First-principles data

Q: What does HSE06 give for a missing oxygen atom near the interface of o-Hf0.5Zr0.5O2(100) on a-SiO2 (1.9 Å into the amorphous SiO2 from interface 1) (remark: one site in one model; a metastable level; this method missed its lab check)?
A: The trap level Et(+1/0) referenced to EV of orthorhombic Hf0.5Zr0.5O2 is 1.15 eV.